Crystal; Symmetry; System; Method; Remark; Result
tetragonal MnCo8; I4/mmm; (001) surface, 6.9 Å film; vdW-DF2; doubtful; spin polarization around the Fermi energy -52.96 %
YbPdZn; -; (001) slab, about 8 Å thick, with Ce for the outermost Yb; rev-vdW-DF2; 4f moments left out; "spin polarization around the Fermi energy 67.80 %; maximum spin magnetic moment on a single atom 0.997 Bohr magnetons"
rhombohedral Hf2Ta2WC5; R-3m; chromium at the tungsten position (Cr_{W}), 1 in 4; r2SCAN meta-GGA; -; spin polarization around the Fermi energy 7.86 %
cubic MnFe2Si; Fm-3m; -; DFT (PBEsol); doubtful: the average over energy may be far from the value at the Fermi level itself, and can even change the other way; spin polarization around the Fermi energy 84.15 %
hexagonal CoCu3; P-6m2; (11-20) surface, 7.5 Å film; HSE06 hybrid DFT; doubtful; spin polarization around the Fermi energy -4.86 %
tetragonal Mg2TiAu3; P4/mmm; (110) surface, 8.9 Å film; DFT (PBEsol); doubtful; spin polarization around the Fermi energy 2.22 %
CrMn2Ni; P4/mmm; V substituting for Cr, 1 in 8; DFT (PBEsol); doubtful: the average over energy may be far from the value at the Fermi level itself, and can even change the other way; spin polarization around the Fermi energy -26.72 %
hexagonal FePt5; P-62m; (10-10) surface, 4.1 Å film; DFT-LDA; doubtful; spin polarization around the Fermi energy -13.62 %
orthorhombic VPd5; Cmmm; (100) surface, 5.8 Å film; r2SCAN meta-GGA; doubtful; spin polarization around the Fermi energy 39.65 %
C15 EuPt2; -; iridium at the platinum position (Ir_{Pt}), 1 in 16; HSE06 hybrid DFT; -; "spin polarization around the Fermi energy 17.95 %; net spin magnetic moment per cell 56.57 Bohr magnetons; maximum spin magnetic moment on a single atom 7.013 Bohr magnetons"
trigonal Mg2MnPd3; P-3m1; (10-10) surface, 11.4 Å film; HSE06 hybrid DFT; "not the ground state; doubtful"; spin polarization around the Fermi energy 6.08 %
TiAu3Zn2; P4/mmm; (110) surface, 10.8 Å film; r²SCAN+D3(BJ)-ATM; doubtful; spin polarization around the Fermi energy 21.05 %
monoclinic Mn2Fe3Ni5; P2/m; -; vdW-DF; -; "spin polarization around the Fermi energy 13.30 %; maximum spin magnetic moment on a single atom 2.481 Bohr magnetons"
tetragonal Mg2Y4MnCrB2; I4/mmm; -; DFT (PBEsol); -; "spin polarization around the Fermi energy -26.18 %; modulus of rigidity (Hill average) 45.34 GPa; Hill-averaged Young's modulus 111.3 GPa; maximum zone-centre phonon frequency ω_max of the modelled cell 562.1 cm⁻¹; maximum spin magnetic moment on a single atom 2.401 Bohr magnetons; νH 0.228"
cubic BaMnAl3; Pm-3m; neutral vacant aluminum site (Va_{Al}), 40-atom cell; r2SCAN meta-GGA; doubtful; "spin polarization around the Fermi energy -10.43 %; net spin magnetic moment per cell 3.734 Bohr magnetons; maximum spin magnetic moment on a single atom 3.169 Bohr magnetons"
cubic RhCoZnAl; F-43m; (110) surface, 8.2 Å film; DFT (PBEsol); doubtful; spin polarization around the Fermi energy -43.15 %
monoclinic CoNi4Cu3; P2/m; neutral vacant copper site (Va_{Cu}) (next to 2 Co, 3 Cu and 7 Ni), 32-atom cell; HSE06 hybrid DFT; doubtful: the cells may be in different spin or electronic states, so their differences needn't come from the stated change; "spin polarization around the Fermi energy -6.23 %; net spin magnetic moment per cell 20.71 Bohr magnetons"
orthorhombic VSe5; Cmcm; free-standing 2D crystal, 2 layers; HSE06+D3(BJ); -; "spin polarization around the Fermi energy 18.95 %; maximum spin magnetic moment on a single atom 1.392 Bohr magnetons"
cubic MgCu4Bi; F-43m; manganese at the copper position (Mn_{Cu}), 1 in 16; r2SCAN meta-GGA; -; "spin polarization around the Fermi energy -3.24 %; net spin magnetic moment per cell 4.319 Bohr magnetons; maximum spin magnetic moment on a single atom 4.055 Bohr magnetons"
cubic neptunium dodecaboride; Fm-3m; carbon at the boron position (C_{B}), 8.33% C; DFT (PBEsol); -; spin polarization around the Fermi energy 37.59 %
cubic MnAu2Zn; Fm-3m; (110) surface, 4.4 Å film; HSE06 hybrid DFT; doubtful; spin polarization around the Fermi energy -11.17 %
tetragonal KLaFe2O6; P4/mmm; -; DFT-LDA; doubtful; spin polarization around the Fermi energy -28.05 %
rhombohedral BiNiF6; R-3; cadmium at the nickel position (Cd_{Ni}), 1 in 4; r²SCAN+rVV10; doubtful; spin polarization around the Fermi energy 16.62 %
D019 Ni3In; -; vanadium at the indium position, 25% V; r2SCAN meta-GGA; -; "spin polarization around the Fermi energy -9.59 %; net spin magnetic moment per cell 0.371 Bohr magnetons; maximum spin magnetic moment on a single atom 0.197 Bohr magnetons"